First-principles data

Cd4TlAs3 (R-3m), (0001) surface by r2SCAN -> surface energy σ 0.20 J/m^2
Fe3PtN (Pm-3m), (110) surface by r2SCAN -> surface energy σ 2.01 J/m^2